Calculated properties

r2SCAN on HSE06 geometries run on α-quartz SiO2 [P3221], interstitial Si, charge +3, spin 1/2, about C1 symmetry (remark: this charge is never the stable one) finished: total spin population on the O atoms = 0.35 electrons, total spin population on the Si atoms = 0.65 electrons
DD-PBE0 on HSE06 geometries run on zircon (O4SiZr), Zr vacancy, spin-1/2 center with charge +1 and roughly C1 symmetry (remark: the state is in doubt) finished: total spin population on the O atoms = 1.01 electrons, total spin population on the Si atoms = -0.01 electrons, total spin population on the Zr atoms = -0.01 electrons
PBEsol on HSE06 geometries run on anatase O2Ti, Ti vacancy, Q = -1, S = 1/2, point group ~Cs (remark: this charge is never the stable one; the state is in doubt) finished: total spin population on the O atoms = 1.01 electrons, total spin population on the Ti atoms = -0.01 electrons
HSE06 run on Si-I, pair made of O at an interstitial site and a vacancy, defect charge +1, electron spin 1/2, point symmetry close to C_2v finished: total spin population on the O atoms = 0.07 electrons, total spin population on the Si atoms = 0.94 electrons